Within DFT (r2SCAN), the neutral N interstitial (N_i) in PdIn2 (I4/mcm, no. 140) (in the indium-rich limit, using a cell of 24 atoms) is found to have a formation energy E_f of 1.25 eV. Within PET-OMat-S (machine-learned potential), a neutral Ga self-interstitial (Ga_i) in In2GaAl3Sb6 (P3m1, no. 156) (pure-element reservoirs, 36-atom supercell) is found to have a formation energy E_f of 1.26 eV. Within DFT (r2SCAN), a neutral Xe interstitial in KMgAgS2 (P2/c) (40-atom cell, from the pure elements) is found to have a formation energy E_f of 1.86 eV. The neutral B interstitial (B_i) in YNiGe (Pnma, no. 62) (pure-element reservoirs, 24-atom supercell) was studied in r²SCAN+rVV10, where its formation energy E_f equals 1.12 eV. A neutral In-on-P antisite defect (InP) (site 4 of 4) in In6NP4As (P3m1, no. 156) (pure-element reservoirs, 36-atom supercell) was studied in r²SCAN+D3(BJ)-ATM, where its formation energy E_f equals 2.73 eV. Within DFT-PBEsol, the neutral H interstitial (H_i) in ZnNbF6 (P312, no. 149) (pure-element reservoirs, 24-atom supercell) is found to have a formation energy E_f of 0.40 eV. Within r²SCAN+SOC, a neutral Ru-on-Ir antisite in Mo5RuIrAl (Pmm2) (32-atom cell, from the pure elements) (remark: doubtful: it includes the strain energy of another functional's geometry) is found to have a formation energy E_f of 0.72 eV. Within mBEEF, a neutral Ir vacancy (VIr) in FeIrO4 (I4_1md, no. 109) (pure-element reservoirs, 24-atom supercell) (remark: doubtful: it includes the strain energy of another functional's geometry) is found to have a formation energy E_f of 4.79 eV. The neutral O interstitial (O_i) in TiNbPdZn (P4mm, no. 99) (pure-element reservoirs, 32-atom supercell) was studied in DFT (r2SCAN), where its formation energy E_f equals -4.68 eV. Within HSE06+D3(BJ), a neutral S vacancy (VS) (site 6 of 7) in Nb2Sn2S7Se (P3m1, no. 156) (pure-element reservoirs, 36-atom supercell) (remark: doubtful: it includes the strain energy of another functional's geometry) is found to have a formation energy E_f of 2.50 eV. Within MACE-MPA-0 (machine-learned potential), a neutral N interstitial in Al5N4P (I-4m2) (50-atom cell, from the pure elements) is found to have a formation energy E_f of -0.15 eV. A neutral As interstitial in Al4AsSb3 (I-42m) (32-atom cell, from the pure elements) was studied in hybrid DFT (HSE06) (remark: doubtful: it includes the strain energy of another functional's geometry), where its formation energy E_f equals 2.76 eV. A neutral Co vacancy (Vac_Co) (site 2 of 2) in VCo4Al5 (P4/mmm, no. 123) (pure-element reservoirs, 40-atom supercell) was studied in DFT (r2SCAN), where its formation energy E_f equals 1.30 eV. A neutral Cu-on-Pt antisite defect (CuPt) (next to 4 Cu and 8 Pt) in L13 Pt3Cu (in the copper-rich limit, using a cell of 32 atoms) was studied in DFT-PBEsol, where its formation energy E_f equals -0.10 eV. Within SOGGA11, a neutral Sc vacancy (VSc) in Sc2Ni3Si (P6_3/mmc, no. 194) (pure-element reservoirs, 36-atom supercell) (remark: doubtful: it includes the strain energy of another functional's geometry) is found to have a formation energy E_f of 0.93 eV. A neutral S-on-Te antisite defect (STe) in a sheet of Ga2TeS (pure-element reservoirs, 32-atom supercell) was studied in r²SCAN+D3(BJ)-ATM, where its formation energy E_f equals -0.85 eV. Within rVV10, a neutral S-on-Mo antisite defect (SMo) (next to 2 S, 2 Se and 2 Te) in Mo4SSe3Te4 (P1, no. 1) (pure-element reservoirs, 24-atom supercell) (remark: doubtful: it relaxed to a cell whose proportions differ from the given one's by over 8%) is found to have a formation energy E_f of 3.50 eV. Within hybrid DFT (HSE06), the neutral O interstitial (O_i) in PtCu6 (R-3, no. 148) (in the copper-rich limit, using a cell of 28 atoms) (remark: doubtful: it includes the strain energy of another functional's geometry) is found to have a formation energy E_f of 0.52 eV. A neutral Fe-on-Mn antisite defect (FeMn) (next to 12 Mn) in Mn7Fe (Fm-3m, no. 225) (in the iron-rich limit, using a cell of 32 atoms) was studied in MACE-MPA-0 (machine-learned potential), where its formation energy E_f equals -0.08 eV. Within DFT-PBEsol, a neutral Nb-on-Sn antisite (4-fold site) in Nb4Pt5Sn5 (I-4) (28-atom cell, from the pure elements) is found to have a formation energy E_f of 3.16 eV. A neutral Hf vacancy (VHf) in SnHf2MoS8 (C2/m, no. 12) (pure-element reservoirs, 24-atom supercell) was studied in DFT (r2SCAN), where its formation energy E_f equals 7.19 eV. A neutral Ca interstitial in Ca2ZnSn (P4/mmm) (32-atom cell, from the pure elements) was studied in vdW-DF2 (remark: doubtful: it includes the strain energy of another functional's geometry), where its formation energy E_f equals 2.12 eV. Within SOGGA, a neutral N vacancy (site 4 of 5) in InGa4N5 (Cm) (30-atom cell, from the pure elements) (remark: doubtful: it includes the strain energy of another functional's geometry) is found to have a formation energy E_f of 2.43 eV. A neutral Se vacancy (VSe) (site 3 of 3) in PdNb2Se6 (C2/m, no. 12) (pure-element reservoirs, 27-atom supercell) was studied in r²SCAN+rVV10, where its formation energy E_f equals 1.85 eV. A neutral Ir self-interstitial (Ir_i) in Ir3RhSi4 (Pm, no. 6) (pure-element reservoirs, 32-atom supercell) was studied in r²SCAN+SOC (remark: doubtful: it includes the strain energy of another functional's geometry), where its formation energy E_f equals 3.14 eV. Within DFT (r2SCAN), a neutral Al self-interstitial (Al_i) in Ba4ZnAl (P4/mmm, no. 123) (pure-element reservoirs, 24-atom supercell) is found to have a formation energy E_f of 0.39 eV. Within rev-vdW-DF2, a neutral Cl-on-Al antisite in scandium aluminum chloride ScAlCl6 (R3, rhombohedral) (32-atom host supercell, chemical potentials taken from the elemental phases) is found to have a formation energy E_f of 8.39 eV. Within SevenNet-l3i5 (machine-learned potential), a neutral Ga vacancy (VGa) (site 6 of 7) in Ga7PAs2Sb4 (Imm2, no. 44) (pure-element reservoirs, 28-atom supercell) is found to have a formation energy E_f of 2.32 eV. A neutral Se self-interstitial (Se_i) in Hf2SnS4Se2 (Cm, no. 8) (pure-element reservoirs, 27-atom supercell) was studied in PET-OMat-S+D3(BJ) (machine-learned potential), where its formation energy E_f equals 1.37 eV. Within SevenNet-0 (machine-learned potential), a neutral N-on-C antisite defect (NC) in a sheet of CoC4N2H4Cl2 (pure-element reservoirs, 26-atom supercell) is found to have a formation energy E_f of 0.25 eV. A neutral P vacancy (site 3 of 4) in InGa6P7 (Imm2) (28-atom cell, from the pure elements) was studied in hybrid DFT (HSE06) (remark: doubtful: it includes the strain energy of another functional's geometry), where its formation energy E_f equals 3.23 eV. A neutral Ge vacancy (VGe) (8-fold site) in Hf5Ge4 (P6_3/mcm, no. 193) (in the germanium-rich limit, using a cell of 36 atoms) was studied in TPSS (remark: doubtful: it includes the strain energy of another functional's geometry), where its formation energy E_f equals 1.20 eV.